CeO2 (cerium dioxide) (Fm-3m, #225), fluorite, sheared on the (001) plane in the [100] direction, all other stresses relaxed to zero
functional: r²SCAN
remark: past the first instability in r2SCAN
Ce-O bond length (most elongated bond of this type) under a shear strain of 28%: 2.629 Å
Ce-O bond length (most elongated bond of this type) under a shear strain of 31.5%: 2.674 Å
Ce-O bond length (most elongated bond of this type) under a shear strain of 35%: 2.721 Å
Ce-O bond length (most elongated bond of this type) under a shear strain of 38.5%: 2.769 Å
Ce-O bond length (most elongated bond of this type) under a shear strain of 42%: 2.819 Å
Ce-O bond length (most elongated bond of this type) under a shear strain of 45.5%: 2.870 Å